Simulation summary

| compound | symmetry | system | method | remark | electron effective mass [m_e] |
|---|---|---|---|---|---|
| ordered CdSe₀.₂₅Te₀.₇₅ | P-4m2 | fixed Hg₄SeTe₃ cell | DFT-PBEsol | - | 0.05 |
| Hf₂O₁₆Si₄SnZr | Immm | - | DFT-PBE | - | 0.64 |
| GeHfO₈Ti₂ | Pmm2 | -1% isotropic strain within the (001) plane | rev-vdW-DF2 | - | 0.56 |
| NaLiAl2O4 | Pc | -1% biaxial strain in the (100) plane | WC | - | 0.44 |
| Al2NP | P-6m2 | - | DFT (LDA) | - | 0.15 |
| ordered WSe₀.₇₅Te₁.₂₅ | P3m1 | +1.6% isotropic strain within the (0001) plane | rev-vdW-DF2 | - | 0.52 |
| Cl₆LiLuRb₂ | R-3m | - | WC | - | 1.05 |
| GeO₆SiTi | P2 | - | DFT-PBEsol | - | 2.84 |
| ClLi₄N | R-3m | - | DFT-PBEsol | - | 0.42 |
| ordered HfS₀.₅Se₁.₅ | P3m1 | - | PBE+D3(BJ) | doubtful: the gap is so narrow that the bands may be inverted | 0.44 |
| CdMg₃O₆Zn₂ | Cm | -2% isotropic strain within the (001) plane | DFT-PBEsol | - | 0.24 |
| AlGaS₆Sc₂ | R3 | - | DFT (LDA) | - | 0.98 |
| AuCl₄In | C2/m | at 0.5 gigapascals | PBE+D3(BJ) | - | 0.42 |
| In3AlN4 | Cm | +0.75% biaxial strain in the (001) plane | DFT-PBEsol | - | 0.06 |
| ordered Na₀.₇₅Li₀.₂₅Br | P-43m | - | DFT-PBE | - | 0.41 |
| K2Li8TaNbO10 | P1 | -0.8% biaxial strain in the (010) plane | optB88-vdW | doubtful | 6.48 |
| Na2TeO3 | Pma2 | -0.75% uniaxial strain along [100] | DFT-PBE | - | 0.96 |
| Ge₂NbO₈Y | I-4 | - | DFT-r2SCAN | - | 2.22 |
| alpha-B2O3 | P3121 | - | GLLB-SC | doubtful | 1.75 |
| LaO₇ScSi₂ | C2 | at 16 gigapascals | DFT-PBE | - | 2.21 |
| Cd₃Mg₃S₅Se | P3m1 | - | DFT-PBEsol | - | 0.18 |
| CsInCl2 | Cmcm | on the lattice of CsAgCl2 | DFT-PBE | - | 0.74 |
| B₂Ba₂HgO₆ | R-3m | at 7.5 gigapascals | DFT-PBE | - | 0.40 |
| Li₈PbO₆ (octalithium plumbate) | R-3 | - | DFT-PBEsol | - | 0.61 |
| YScIn2N4 | R-3m | R-3m order with 33% unlike pairs | DFT-r2SCAN | - | 0.43 |
| AlB₅N₆ | Amm2 | at 6 gigapascals | DFT (LDA) | - | 0.44 |
| BaClF | P4/nmm | -1.5% isotropic strain within the (100) plane | DFT-PBEsol | - | 0.54 |
| HfO₆Pb₂Ti | Pmm2 | - | DFT-PBE | doubtful | 1.12 |
| wurtzite MgO | P63mc | at 6 GPa | DFT-PBEsol | - | 0.36 |
| Al₂O₈SbTa | P2 | - | DFT-r2SCAN | - | 0.81 |
| CFKO₃Sr | P-6m2 | [0001] axis strained uniaxially by +3% | DFT-r2SCAN | - | 0.61 |
| Sc4InN5 | Immm | - | DFT-PBEsol | - | 0.29 |